DFT results

crystal  space group  case  method  remark  result
Al2GaInO6  R-3  neutral vacancy on the In sublattice, 40-atom supercell  DFT-r2SCAN  -  net μ_spin per cell 3 μB; highest spin magnetic moment among all atomic sites 0.323 μB
AsBa4  Pm-3m  -  rev-vdW-DF2  -  VRH Poisson's ratio 0.304
PbZrO3  Imma  neutral Pb-on-Zr antisite, 30-atom cell, from the pure elements  r2SCAN+rVV10  -  E_form 8.25 eV
Mo3Nb2Ti(100) slab  Cmm2  film 9.5 angstroms in thickness  DFT-r2SCAN  -  near-Fermi-level density of states (DOS, window half-width ≈ 0.2 eV) 1.017 states/eV per atom
PSr2(110) slab  Fd-3m  film 11.0 angstroms in thickness  r2SCAN+SOC  -  near-Fermi-level density of states (DOS, window half-width ≈ 0.2 eV) 0.347 states/eV per atom
CuO  P4/nmm  -  rev-vdW-DF2  -  theoretical Eg 0.00 eV
NaCdSbS3  C2/c  -  DFT-HSE06  -  theoretical Eg 2.61 eV
Nb2Cr3Al  R-3m  neutral Nb-on-Al antisite, 24-atom cell, from the pure elements  DFT-PBEsol  -  E_form 1.52 eV
ClErS  Pmmn  nanosheet, 2L  PET-OMat-S+D3(BJ) (machine-learned potential)  -  cleavage energy 0.28 J/m^2
Ti5FeN6  C2/m  -  DFT-PBEsol  not the ground state  V/N 9.3 Å³/atom
OSiTi3  Cmcm  Ge substituting for Si, on 1 of 6 sublattice sites  PBEsol+DMFT  -  largest persistent d-electron local moment in the paramagnet 0.121 μB; maximum short-time (τ = 0) d-shell moment 1.616 μB
MgNiSi  P4/nmm  (100) surface, 9.6 Å film  DFT (LDA)  -  work function φ 4.50 eV
CrB  -  (100) film, about 9 Å thick, with Ta for the outermost Cr  DFT-r2SCAN  -  theoretical Eg 0.00 eV
AlO4V  F-43m  Ru substituting for vanadium, on 1 of 4 sublattice sites  DFT-PBEsol  -  ΔE_sub 7.60 eV
Co8Cr  I4/mmm  -  MACE-MPA-0 (machine-learned potential)  -  V/N 10.8 Å³/atom
Sr2AgAuO4  C2/m  neutral O interstitial, 24-atom cell, from the pure elements  MS0  doubtful: it includes the strain energy of another functional's geometry  E_form 0.62 eV